First-principles data

When V$_{2}$CSi (No. 31) is calculated with r²SCAN+SOC, the N(E) within ~0.2 eV of E$_{F}$ is 0.476 states/eV per atom. When NiPtAs$_{2}$ (No. 164) is calculated with LDA, the N(E) within ~0.2 eV of E$_{F}$ is 0.533 states/eV per atom and the average v$_{F}$ is 6.015 10⁵ m/s.